Simulation summary

At the r2SCAN+rVV10 level, P4S3 (Pnma) shows a formation energy of -0.15 eV/atom. As measured, P4S3 (A) has a formation enthalpy of -53.5 kcal/mol (298 K).